Simulation summary

Formula  System  Functional  Remark  Anharmonic wavenumber (Morse estimate) [cm-1]
SiO$_{2}$(101) (α-cristobalite, 4.9 single silanols/nm²)  band of the O-H stretch of hydrogen-bonded OH bonded to Si (the higher in wavenumber of 2 such; one mode per cell) at the reacting site after the step Hf-O-H* + GaMe3 → Hf-O-GaMe2* + CH4 (earlier: HfCl4 binds at O-H and loses Cl as HCl, then H2O replaces the grafted group's Cl with OH, releasing HCl (three times)), 1.6 nm² cell  r2SCAN+rVV10  such values missed their lab check in r2SCAN+rVV10; the product may have lower forms; rough for a hydrogen-bonded group  3193